Crystal	Symmetry	Case	Functional	Volume [Å³/atom]
tetragonal IrCo2Cu2Al10	P4mm	+2% biaxial strain in the (001) plane	DFT-PBEsol	16.0